Computed values

compound & space group & case & method & remark & E$_{surf}$ [J/m^2] \\
\hline
NiPd$_2$Sb$_6$(10-10) surface & P-31m & 5.7 Å thin film & HSE06 hybrid DFT & doubtful: it includes the strain energy of another functional's geometry & 0.6 \\
BaIrPtGa2 & P4/nmm & (100) surface, 6.6 Å film & r2SCAN meta-GGA & - & 1.0 \\
Al$_5$Rh$_2$Hf(1 0 0) surface & I4/mmm & 8.1 Å thin film & PET-MAD-S 1.6 (machine-learned potential) & - & 2.0 \\
BaCuSeF & P4/nmm & (100) surface, 8.3 Å film & SevenNet-l3i5+D3(BJ) (machine-learned potential) & - & 0.6 \\